[AMSET without the carriers' screening of phonons (r2SCAN's bands fitted to HSE06's, with spin-orbit coupling)] BeGeP₂ in I4̄2d: ratio of POP to total scattering rate for holes in the pristine crystal at T = 600 K = 84 %, best-to-worst-axis S²σ ratio at 600 K from AMSET, at the hole concentration that maximises the best-axis S²σ = 1.0, maximum p-type power factor along the best axis at 600 K from AMSET = 63.4 μW/(cm K²), σ (p = 10¹⁹ cm⁻³, 600 K, AMSET) = 125 S/cm, hole drift mobility μ computed using AMSET at a carrier density of 10¹⁹ cm⁻³ and 600 K = 78 cm²/Vs
[AMSET without the carriers' screening of phonons (r2SCAN's bands fitted to HSE06's, with spin-orbit coupling)] Ag2InGaO4 in P-3m1: ratio of POP to total scattering rate for holes in the pristine crystal at T = 600 K = 75 %, best-to-worst-axis S²σ ratio at 600 K from AMSET, at the hole concentration that maximises the best-axis S²σ = 2.0, maximum p-type power factor along the best axis at 600 K from AMSET = 20.4 μW/(cm K²), σ (p = 10¹⁹ cm⁻³, 600 K, AMSET) = 4 S/cm, hole drift mobility μ computed using AMSET at a carrier density of 10¹⁹ cm⁻³ and 600 K = 3 cm²/Vs
[AMSET without the carriers' screening of phonons (r2SCAN's bands fitted to HSE06's, with spin-orbit coupling)] KTlBr₄ in Pnna: ratio of POP to total scattering rate for holes in the pristine crystal at T = 600 K = 98 %, best-to-worst-axis S²σ ratio at 600 K from AMSET, at the hole concentration that maximises the best-axis S²σ = 1.3, maximum p-type power factor along the best axis at 600 K from AMSET = 0.5 μW/(cm K²), σ (p = 10¹⁹ cm⁻³, 600 K, AMSET) = 1 S/cm, hole drift mobility μ computed using AMSET at a carrier density of 10¹⁹ cm⁻³ and 600 K = 0.0 cm²/Vs
[AMSET without the carriers' screening of phonons (r2SCAN's bands fitted to HSE06's, with spin-orbit coupling)] Cd4Te3Se in P-43m: ratio of POP to total scattering rate for holes in the pristine crystal at T = 600 K = 94 %, best-to-worst-axis S²σ ratio at 600 K from AMSET, at the hole concentration that maximises the best-axis S²σ = 1.0, maximum p-type power factor along the best axis at 600 K from AMSET = 10.0 μW/(cm K²), σ (p = 10¹⁹ cm⁻³, 600 K, AMSET) = 28 S/cm, hole drift mobility μ computed using AMSET at a carrier density of 10¹⁹ cm⁻³ and 600 K = 18 cm²/Vs
[AMSET without the carriers' screening of phonons (r2SCAN's bands fitted to HSE06's, with spin-orbit coupling)] BaSiN₂ in Cmce: ratio of POP to total scattering rate for holes in the pristine crystal at T = 600 K = 97 %, best-to-worst-axis S²σ ratio at 600 K from AMSET, at the hole concentration that maximises the best-axis S²σ = 11.6, maximum p-type power factor along the best axis at 600 K from AMSET = 9.7 μW/(cm K²), σ (p = 10¹⁹ cm⁻³, 600 K, AMSET) = 4 S/cm, hole drift mobility μ computed using AMSET at a carrier density of 10¹⁹ cm⁻³ and 600 K = 2 cm²/Vs
[AMSET without the carriers' screening of phonons (r2SCAN's bands fitted to HSE06's, with spin-orbit coupling)] Sc2TeSe2 in Immm: ratio of POP to total scattering rate for holes in the pristine crystal at T = 600 K = 98 %, best-to-worst-axis S²σ ratio at 600 K from AMSET, at the hole concentration that maximises the best-axis S²σ = 2.6, maximum p-type power factor along the best axis at 600 K from AMSET = 9.6 μW/(cm K²), σ (p = 10¹⁹ cm⁻³, 600 K, AMSET) = 73 S/cm, hole drift mobility μ computed using AMSET at a carrier density of 10¹⁹ cm⁻³ and 600 K = 46 cm²/Vs
[AMSET without the carriers' screening of phonons (r2SCAN's bands fitted to HSE06's, with spin-orbit coupling)] Ge₂SeS₂ in Cc: ratio of POP to total scattering rate for holes in the pristine crystal at T = 600 K = 82 %, best-to-worst-axis S²σ ratio at 600 K from AMSET, at the hole concentration that maximises the best-axis S²σ = 5.7, maximum p-type power factor along the best axis at 600 K from AMSET = 14.1 μW/(cm K²), σ (p = 10¹⁹ cm⁻³, 600 K, AMSET) = 6 S/cm, hole drift mobility μ computed using AMSET at a carrier density of 10¹⁹ cm⁻³ and 600 K = 4 cm²/Vs
[AMSET without the carriers' screening of phonons (r2SCAN's bands fitted to HSE06's, with spin-orbit coupling)] ZnGaPS in R3m: ratio of POP to total scattering rate for holes in the pristine crystal at T = 600 K = 94 %, best-to-worst-axis S²σ ratio at 600 K from AMSET, at the hole concentration that maximises the best-axis S²σ = 4.3, maximum p-type power factor along the best axis at 600 K from AMSET = 22.4 μW/(cm K²), σ (p = 10¹⁹ cm⁻³, 600 K, AMSET) = 39 S/cm, hole drift mobility μ computed using AMSET at a carrier density of 10¹⁹ cm⁻³ and 600 K = 24 cm²/Vs